Computed values

According to r²SCAN+rVV10, diamond(111), with one H on each top C atom, after replacing 1.1 H per nm² by Cl (A = 0.88 nm² per surface cell) has a mean Bader charge before the modification (surface C bonded to 1 Cl of the added atoms) of 0.02 e, a mean Bader charge after the modification (surface C bonded to 1 Cl of the added atoms) of 0.08 e, a mean length of the intact back bonds to C before the modification (surface C bonded to 1 Cl of the added atoms) of 1.532 Å and a mean length of the intact back bonds to C after the modification (surface C bonded to 1 Cl of the added atoms) of 1.533 Å.
At the r²SCAN+rVV10 level, the band of the bend of OH bonded to two Al (the 3rd highest in wavenumber of 3 such; 2 modes per cell) at the reacting site after the step O-H* + SiPh(OMe)3 → O-SiPh(OMe)2* + MeOH on hydroxyl-terminated α-Al2O3(0001) (15.3 μ-OH/nm²) (A_cell = 1.4 nm²) (remark: such values missed their lab check in r2SCAN+rVV10; the product may have lower forms) shows a harmonic wavenumber (intensity-weighted mean) of 852 cm-1 and a harmonic wavenumber with D in place of H of 648 cm-1.
According to binary-encounter-Bethe (BEB) theory on G0W0 levels//ωB97X-D3(BJ), gaseous La(NCO)3 (name: tris(isocyanato)lanthanum) (remark: not checked against measurements) has a total electron-impact ionization cross section at 100 eV of 19.0 Å², a total electron-impact ionization cross section at 200 eV of 15.9 Å², a total electron-impact ionization cross section at 500 eV of 9.76 Å² and a total electron-impact ionization cross section at 1000 eV of 6.02 Å².
At the TASK level, oxygen vacancy near the Al2SiO5/GaN(0001) interface (1.1 Å on the Al2SiO5 side of interface 2 (N-face GaN(000-1)/a-Al2SiO5), 2 Al + 1 Si coordinated site) (remark: one site in one model; shallow levels aren't counted; a lower structure may be missing) shows a stable charge with the Fermi level at the VBM of GaN of 2 e and a stable charge with the Fermi level at the CBM of GaN of 0.00 e.
According to PBEsol ΔSCF on r²SCAN geometries, a pair made of a Lu atom occupying a Hf lattice site and the O vacancy in monoclinic HfO2 (charge -1, on the O site with 4 Hf at 2.14 to 2.25 Å, atom: Hf with 6 O at 2.05 to 2.23 Å, 2.2 Å from the defect) (remark: such values missed their lab check, which had only other elements; the frozen core may make Hf's shifts 10 to 20% too large) has a core-level Hf 4f binding-energy shift (relative to the perfect crystal) of -0.82 eV.
According to PBE0-D3(BJ)/SMD//B3LYP-D4, HF2⁻ attack on Si(SiH3)3–Br (molecular model of silicon after a halogen etch) in water with rupture of the Si–Br bond (with 6 extra explicit water molecules and 1 M etchant, via an associative route) (remark: this method missed its lab check; no saddle was found, so a constrained structure stands in for it) has a Gibbs energy of the second transition state relative to the separated reactants (Si-Br breaks, 25 °C) of -5.5 kJ/mol.
At the LAK on r²SCAN geometries level, an O atom (bonded to 1 Ga and 3 Zn; 2.79 Å from the defect) at an O vacancy with one H 4.2 Å away (charge -1; as H on metal; the missing O was bonded to 1 In and 3 Zn; the metals nearest to the vacant site are Ga at 1.5 Å, In at 1.8 Å, Zn at 2.5 Å, Zn at 2.6 Å and Zn at 3.3 Å) in non-crystalline In–Ga–Zn oxide with [In]:[Ga]:[Zn] = 1:1:4 (remark: such values missed their lab check; a learned potential made the glass; metals trap two of the electrons, and in HSE06 such forms are almost never as stable as charge +1) shows a quadrupole coupling C_Q of ¹⁷O of 2.56 MHz.
At the r2SCAN level, a Ga atom (bonded to 4 O; 3.12 Å from the defect) at interstitial H (charge -1; as H on metal; nearest metals Ga at 1.6 Å, Ga at 2.1 Å, In at 2.9 Å, Ga at 3.0 Å and Ga at 3.0 Å) in indium gallium oxide (amorphous, 1 In per 5 Ga) (remark: not checked against measurements; a learned potential made the glass; usually not the lowest form at this charge; without the cell's charged background, about 0.2 eV higher per unit of positive charge; with the core hole its sign may differ) shows an initial-state Ga 1s binding-energy shift (relative to its element's mean in the defect-free film) of -0.18 eV and an initial-state Ga 1s binding-energy shift (relative to the same atom without the defect) of -0.20 eV.
At the HSE06 level, B on Si's site with added H near the interface of nitrided SiO2 on 4H-SiC(11-20) (1.9 Å on the 4H-SiC side of interface 1) (remark: one site in one model; one charge is only metastable; this method missed its lab check) shows a transition level above valence band of 4H-SiC (+2/+1) of -0.34 eV, a transition level above valence band of 4H-SiC (+1/0) of -0.30 eV and a transition level above valence band of 4H-SiC (0/-1) of 3.69 eV.
According to binary-encounter-Bethe (BEB) theory on G0W0 levels//ωB97X-D3(BJ), gaseous Ru(EtCp)Me(CO)2 (name: dicarbonyl(ethylcyclopentadienyl)(methyl)ruthenium) (remark: not checked against measurements) has an electron-impact ionization rate coefficient (Maxwellian electrons, kT = 2 eV) of 1.2e-15 m³/s, an electron-impact ionization rate coefficient (Maxwellian electrons, kT = 3 eV) of 8.1e-15 m³/s, an electron-impact ionization rate coefficient (Maxwellian electrons, kT = 5 eV) of 4.7e-14 m³/s and an electron-impact ionization rate coefficient (Maxwellian electrons, kT = 10 eV) of 2.3e-13 m³/s.
At the rev-vdW-DF2 level, the dissociation of adsorbed PF3 into adsorbed PF2 and F on Pt(111) shows a P-F distance in the transition state (breaking bond) of 2.40 Å, a magnitude of the transition state's imaginary frequency (rigid slab) of 143 cm-1, a net Bader charge on the adsorbate in the transition state of -0.16 e and a zero-point correction to the forward barrier of -0.06 eV.
According to HSE06 on r²SCAN geometries, an H atom (neighbours Zn at 1.67 Å (which has 3 O), Zn at 1.70 Å (3 O); nearest O at 2.47 and 2.49 Å) at an O vacancy holding one H (charge 0; as H on metal; the missing O was bonded to 2 Ga and 2 Zn; nearest metals Zn at 1.7 Å, Zn at 2.0 Å, Ga at 2.2 Å, Ga at 2.4 Å and Zn at 3.4 Å) in glassy InGaZnO4 (remark: a learned potential made the glass; this form is never the stable one in HSE06) has a net s spin on the atom (in its PAW sphere) of 0.002 electrons.